Simulation summary

We ran r²SCAN+rVV10 on a Cl atom (in Cl2Si; bonded to Si; one of 2 alike) of reacted SiCl4 (split into Cl2Si (on O) and 2 × Cl (on Al)) on bare a-Al2O3 (coverage 0.90 per nm²) (remark: one small patch, and a learned potential made the glass; other products may be lower) and found that its d_Cl-Si is 2.01 Å and its height h above the top non-H atom of the adsorbate-free slab is 2.4 Å.
When an isolated pair of neutral Si and V atoms (lowest electronic state found, relative to the separate atoms) is calculated with scalar-relativistic r²SCAN (remark: not checked against measurements; r2SCAN's free V atom has a configuration that isn't the lowest in CCSD(T)), the pair potential V(r) at r = 0.8 Å is 173.2 eV, the pair potential V(r) at r = 0.9 Å is 107.8 eV, the pair potential V(r) at r = 1 Å is 65.57 eV, the pair potential V(r) at r = 1.1 Å is 40.21 eV, the pair potential V(r) at r = 1.2 Å is 25.00 eV and the pair potential V(r) at r = 1.3 Å is 15.66 eV.
When electron-attachment-induced O2CH loss from gas-phase Mo(O2CH)2 giving Mo(O2CH)⁻ is calculated with PBE0-D3(BJ)//ωB97X-D3(BJ) (remark: not checked against measurements; a ground state's spin is unsure), the 0 K thermochemical limit for the reaction is 4.24 eV.
We ran r²SCAN+rVV10 on TiO2:Zr (α-PbO2 structure, 1 Zr_Ti in the 16-f.u. cell) (stress-free) (remark: this method missed its lab check; these methods wrongly put other TiO2 phases below rutile; the α-PbO2-type cell's phonons weren't tested) and found that its relative phase energy E − E(rutile) is -36.4 meV per formula unit.
When the reaction MoBr4* + SiH3* → MoBr3* + SiH3Br* on Si-terminated Mo3Si(110) is calculated with r²SCAN+rVV10//rev-vdW-DF2 (remark: the same calculation in rev-vdW-DF2 missed its lab check; only an estimate, as no saddle converged), the activation energy relative to the separately adsorbed reactants is 1.02 eV.
When Mo(CO)6 adsorbed on a full inhibitor layer of bis(dimethylamino)dimethylsilane (bound by SiMe2(NMe2)2 → SiC6H17N2* + ½ H2; 2.0 per nm²), less one molecule per cell, on bare (110) face of molybdenum (1.54 nm² cell, gas at 10 Pa) is calculated with transition-state theory on optB88-vdW//r²SCAN+rVV10 (remark: not checked against measurements; with estimated vibrations), the log10 θeq of the intact molecule at 250 °C, neglecting reactions is -8.2.
We ran r²SCAN + spin-orbit coupling + Boltzmann transport with a constant relaxation time on Hf5NiSb3 [P63/mcm] (r2SCAN structure) (remark: the same calculation in r2SCAN missed its lab check on Hall coefficients for a constant mean free path; the mean Hall coefficient's sign depends on the scattering that is assumed; so anisotropic that a polycrystal's value can lie far from the mean) and found that its initial slope dρ_H/dB of the ordinary Hall resistivity for B ∥ a at 295 K (negative if electron-like) is 1.02 ×10⁻¹⁰ m³/C, its normal Hall coefficient at 295 K in a weak magnetic field parallel to c (negative for n-type conduction) is -7.36 ×10⁻¹⁰ m³/C and its ordinary Hall coefficient R0 in the weak-field limit at 295 K, averaged over directions (negative for electron-like carriers) is -1.77 ×10⁻¹⁰ m³/C.
We ran transition-state theory on HSE06-D3(BJ)//r²SCAN+rVV10 on the reaction O-H* + Hf(NMe2)4 → O-Hf(NMe2)3* + HNMe2 (Hf(NMe2)4 = tetrakis(dimethylamido)hafnium) at a full inhibitor layer of acetic acid (bound by AcOH + OH* → C2H3O2* + H2O; 3.9 per nm²), less one molecule per cell, on amorphous Ta2O5 film surface with an areal OH density of 4.7/nm² (1.27 nm² cell, gas at 10 Pa) (remark: not checked against measurements; from a constrained structure, not a true saddle; one patch of a glass that a learned potential made; the slab has a lower form; with estimated vibrations) and found that its log10 of the rate constant of the reverse reaction in s⁻¹ at 250 °C is 6.7 and its log10 of the reaction probability per surface collision at 250 °C is 0.0.
We ran rev-vdW-DF2 on TiHN* on N/Ti-terminated TiN(100) and found that its nearest-neighbour Ti_ads–N_surf distance is 1.95 Å, its shortest adsorbate-surface Ti-Ti bond length is 2.75 Å, its nearest-neighbour H_ads–Ti_surf distance is 1.95 Å, its nearest-neighbour N_ads–Ti_surf distance is 1.92 Å, its d(Ti–H) in the adsorbate is 1.83 Å and its d(Ti–N) in the adsorbate is 1.71 Å.
When gaseous SiO(OH)⁺ (singlet, cation of: hydroxooxosilicon) is calculated with ωB97X-D3(BJ), the zero-point vibrational energy (ZPVE) is 0.444 eV.
We ran ωB97M-V/SMD//B3LYP-D4 on the transition state in the aqueous cleavage of the Ge-S bond of GeH2(OH)-SGeH3 (a cluster model of GeS2) by HBr (3 further explicit waters, etchant at 1 mol/L, its parts already together, direct path with no adduct; at this point: Ge-Br forms, Ge-S breaks and H transfer) and found that its Wiberg index of the scissile Ge–S bond to the leaving group is 0.16, its intrinsic atomic orbital partial charge on the central germanium atom is 0.92 e, its IAO atomic charge on the departing S atom is -0.61 e and its WBI(Ge–Br, forming) is 0.76.
When gaseous CF3CF2C(O)C(CF3)2 is calculated with ωB97M-V//ωB97X-D3(BJ) (remark: not checked against measurements), the adiabatic ionisation potential (AIP) for forming the rearranged cation is 8.04 eV.
When an O vacancy near the interface of amorphous Al2O3 on amorphous InGaZn4O7 (3.0 Å into the amorphous Al2O3 from interface 2, at a site bonded to 3 Al) is calculated with DFT-HSE06 (remark: one site in one model; one charge is only metastable; this method missed its lab check; includes rebonding), the ε_vert(0→+1) − E_VBM(a-InGaZn4O7) is 0.89 eV, the E_rel (q: 0 → +1, after the vertical transition) is 1.64 eV and the mass-weighted structural difference between the equilibrium geometries in charge states +1 and 0 is 4.4 amu^½ Å.
We ran PBEsol on r²SCAN+rVV10 geometries on wurtzite AlN with Ge replacing Al at the 180° domain wall on (10-10) (the zigzag inversion boundary IDB*, charge +1, one defect per 185 Å² of wall) (remark: not checked against measurements; uncorrected for its images' field, which can attract the wall) and found that its trapping energy of the defect at the domain wall, positive if attractive is 0.017 eV and its absolute energy difference between the two domains is 0.000 eV.
When a Ga atom (bonded to 4 O; 3.66 Å from the defect) at an O vacancy (charge 0; the missing O was bonded to 1 Ga and 2 Zn; nearest metals Zn at 1.8 Å, Zn at 2.4 Å, Ga at 3.5 Å, Zn at 3.6 Å and Zn at 3.6 Å) in amorphous InGaZnO4 is calculated with DFT-r2SCAN (remark: not checked against measurements; a learned potential made the glass; it may ionize in a larger cell; includes a lasting rearrangement of the glass; with the core hole its sign may differ), the initial-state Ga 1s binding energy relative to the average for gallium in the defect-free film is -0.08 eV and the change in the atom's initial-state Ga 1s binding energy on introducing the defect is -0.33 eV.
We ran DFT (LDA) on Lu-substituted wurtzite AlN (8.33% cation-site substitution) (stress-free, one quasi-random Al44Lu4N48 cell) (remark: the same calculation in r2SCAN+rVV10 missed its lab check) and found that its ε∞ perpendicular to c is 4.71 and its ε∞,∥ is 4.93.
We ran DFT-r2SCAN on an In atom (bonded to 6 O at 2.13 to 2.38 Å) in amorphous In-Ga-Zn oxide (In:Ga:Zn = 3:2:1) (defect-free, quenched sample 2) (remark: such values missed their lab check, which had only other elements; a learned potential made the glass) and found that its C_Q (e²qQ/h) of ¹¹⁵In is 158 MHz and its ηQ is 0.65.
We ran DFT-HSE06 on a missing N atom (v(N)) in sinoite (disilicon dinitride oxide) (net spin 0 μB at charge -1 and 1 μB at charge -2) (remark: such energies were too low in their lab check) and found that its vertical photoionization energy for electron emission from charge state -2 is 1.44 eV and its vertical emission energy for radiative hole capture at charge state -2 is 5.15 eV.
When the gas-phase reaction ZnCl(NiPr2) → ZnHCl + iPrN=CMe2 is calculated with CCSD(T)//PBE0-D3(BJ) (remark: not checked against measurements), the reaction enthalpy at 298 K is 101.1 kJ/mol.
When the gas-phase dissociative ionization e⁻ + Hguan → CH3CHNHC(N(CH3)2)NCH(CH3)2⁺ + CH3 + 2 e⁻ (parent molecule: N,N'-diisopropyl-N'',N''-dimethylguanidine) is calculated with PBE0-D3(BJ)//ωB97X-D3(BJ), the 0 K thermochemical limit for the reaction is 8.89 eV.
We ran LAK on r²SCAN geometries on bulk ZnO (P63mc) in which antimony occupies 6.25% of the zinc positions (impurity density 2.6×10²¹ cm⁻³) (periodic array of neutral dopants, at the undoped r2SCAN lattice, site symmetry 1, no spin-orbit coupling) (remark: the same calculation in HSE06 missed its lab check; another form is close in energy, and other methods may prefer it) and found that its Burstein–Moss shift of the undoped host at the same electron concentration in the rigid-band approximation is 1.965 eV, its optical effective mass of the undoped host in the rigid-band approximation at the same electron concentration is 0.579 m_e and its unscreened ħω_p (undoped host, rigid bands, same electron concentration) is 2.51 eV.
When an O atom (bonded to 4 In; 2.64 Å from the defect) at an O vacancy holding one H (charge +1; as H on metal; the missing O was bonded to 3 In; nearest metals In at 1.9 Å, In at 2.3 Å, In at 2.4 Å, In at 3.4 Å and In at 4.0 Å) in a-In2O3 is calculated with DFT-r2SCAN (remark: not checked against measurements; a learned potential made the glass; without the cell's charged background, about 0.2 eV higher per unit of positive charge; with the core hole its sign may differ), the initial-state O 1s binding energy relative to the average for oxygen in the defect-free film is 0.09 eV and the change in the atom's initial-state O 1s binding energy on introducing the defect is 0.45 eV.
When TaCl5 + HCOOH → Ta(HCOO)Cl4 + HCl (gas-phase protonolysis) is calculated with CCSD(T)//ωB97X-D3(BJ) (remark: the same calculation in ωB97M-V missed its lab check on transition metals' reaction enthalpies), the enthalpy of reaction at 298 K is -33.4 kJ/mol.
We ran DFT-PBEsol on Gd-substituted wurtzite Al0.75Sc0.25N (12.5% cation-site substitution) (stress-free, one quasi-random Al30Sc12Gd6N48 cell) (remark: the same calculation in r2SCAN+rVV10 missed its lab check) and found that its ε∞ perpendicular to c is 5.69 and its ε∞,∥ is 5.97.
When the gas-phase addition MoO2Cl2 + HCHO → Mo(HCOO)(OH)Cl2 is calculated with ωB97M-V//ωB97X-D3(BJ), the κ_Eck at 100 °C for the highest TS along the path on the singlet PES is 22, the κ_Eck at 200 °C for the highest TS along the path on the singlet PES is 4.2, the κ_Eck at 300 °C for the highest TS along the path on the singlet PES is 2.4 and the κ_Eck at 400 °C for the highest TS along the path on the singlet PES is 1.8.
When a freestanding Hf0.5Zr0.5O2 membrane with (-111) faces and 5 cation layers, derived from the monoclinic P21/c polymorph (Hf and Zr in alternate planes, with 6 H2O taken up on each face per 44 Å² cell) is calculated with one-shot HSE06 on r²SCAN+rVV10 orbitals and geometries (remark: not checked against measurements; some molecules are loosely bound and turn easily; sensitive to the arrangement of H), the ΔIP vs. bare film (bulk VBM reference, mean of both surfaces) is -1.62 eV.
We ran DFT-r2SCAN on a Zn atom (bonded to 4 O; 3.12 Å from the defect) at an O vacancy (charge +2; the missing O was bonded to 1 In and 3 Zn; nearest metals In at 2.0 Å, Zn at 2.4 Å, Zn at 2.4 Å, Zn at 2.5 Å and Zn at 3.1 Å) in amorphous In-Ga-Zn oxide (In:Ga:Zn = 1:1:4) (remark: not checked against measurements; a learned potential made the glass; without the cell's charged background, about 0.2 eV higher per unit of positive charge; with the core hole its sign may differ) and found that its initial-state Zn 1s binding energy relative to the average for zinc in the defect-free film is 0.39 eV and its change in the atom's initial-state Zn 1s binding energy on introducing the defect is 0.13 eV.
When Er-substituted wurtzite GaN (8.33% cation-site substitution) (stress-free, one quasi-random Ga44Er4N48 cell) is calculated with DFT (LDA) (remark: the same calculation in HSE06 missed its lab check; 4f levels left out), the theoretical bandgap (counting any defect levels) is 2.14 eV.
We ran DFT-r2SCAN on a free-standing 1.09 nm thick (010) film of TiSi [Pnma] (6 atomic layers) (remark: this method missed its lab check on elements' work functions) and found that its work function is 3.95 eV.
We ran PBEsol on HSE06 geometries on a vacancy of Si next to interstitial H in zinc-blende SiGe [F-43m] (an ordered alloy, charge -1, spin 1, about C3v symmetry, nucleus: Si with 4 Ge at 2.40 Å, 2.4 Å from the atom with the most spin, mean of 3 alike) and found that its ∫(ρ↑ − ρ↓) dV over the atom's Voronoi cell is 0.028 electrons.
When the reaction O-[C5H13O2Si]* + MoO2Cl2 → O-MoO2Cl* + [C5H13O2Si]Cl* at a full inhibitor layer of trimethoxy(propyl)silane (bound by Si(nPr)(OMe)3 + H* → SiC5H13O2* + CH4O; 2.5 per nm²), less one molecule per cell, on amorphous HfO2 with 6.7 OH per nm² (1.19 nm² cell, gas at 10 Pa) is calculated with transition-state theory on rev-vdW-DF2//r²SCAN+rVV10 (remark: not checked against measurements; one patch of a glass that a learned potential made; the product can fall back, so it assumes a further step that takes 1 s; with estimated vibrations), the log10(net TOF / s⁻¹) at 250 °C, without competing reactions is -8.1, the log10(net TOF / s⁻¹) at 400 °C, without competing reactions is -9.3 and the log10(net TOF / s⁻¹) at 550 °C, without competing reactions is -10.1.
We ran PBEsol (partly with r²SCAN force constants) + T-matrix and Boltzmann transport on interstitial B in zinc-blende AlAs [F-43m] (charge +1, no free-carrier scattering, 1e20 defects/cm³) (remark: the same calculation in r2SCAN missed its lab check on dopants that give free carriers; the defect's scattering is probably a little low; from a small supercell, whose images affect the defect strongly; rough, as a distortion around the defect is nearly unstable; rough, as it relaxed to another structure than r2SCAN's; that move may be an artifact of one k-point) and found that its phonon thermal conductivity kph at 300 K for a Casimir length of 20 nm is 5.86 W/m·K, its phonon thermal conductivity kph at 300 K for a Casimir length of 100 nm is 11.5 W/m·K and its phonon thermal conductivity kph at 300 K for a Casimir length of 1000 nm is 19.1 W/m·K.